DFT results

Within r²SCAN, an O atom (bonded to 1 In, 1 Ga and 2 Zn; 2.48 Å from the defect) at interstitial H (charge +1; as a hydroxyl; nearest metals Zn at 2.4 Å, In at 2.5 Å, Ga at 2.6 Å, Ga at 2.9 Å and In at 2.9 Å) in amorphous In-Ga-Zn oxide (In:Ga:Zn = 3:1:2) (remark: not checked against measurements; a learned potential made the glass; includes a lasting rearrangement of the glass; without the cell's charged background, about 0.2 eV higher per unit of positive charge; with the core hole its sign may differ) is found to have an initial-state O 1s core-level binding energy shift relative to the O average in the defect-free film of -0.15 eV and an initial-state ΔBE(O 1s) vs. the same atom without the defect of -0.46 eV. Within r2SCAN+rVV10, Re substituting for Mo in an isolated 2H-MoS2 monolayer biaxially compressed by 2% is found to have a favored charge state with the Fermi energy at the gap centre of 1 e. Nb on W's site in amorphous W2N (mean over sites) was studied in r²SCAN (remark: not checked against measurements; a learned potential made the glass; sites were chosen for an easy hop of the host's atom), where its binding energy with an adjacent tungsten vacancy, positive when binding is favorable equals 0.12 eV. Within transition-state theory on rev-vdW-DF2//r2SCAN+rVV10, the reaction O-H* + butanal → O-(butanal·H)* on a-Al2O3 (7.2 OH/nm²) (cell footprint 1.11 nm², gas pressure set to 10 Pa) (remark: this method missed its lab check on sticking probabilities; includes a surface proton's move; one patch of a glass that a learned potential made; other bonds change too; the slab has a lower form; with estimated vibrations) is found to have a log10 of the forward rate constant from the adsorbed state (s⁻¹) at 250 °C of 3.3.